Computed values

According to r2SCAN meta-GGA, Ti4TaMn5 intermetallic (space group P4/mmm) has a mean imaginary part of the interband dielectric function from 800 to 2500 nm of 35.
At the r2SCAN meta-GGA level, scandium aluminum germanide (Sc2Al3Ge2) (space group C2/m) shows a bulk modulus B of 94 GPa.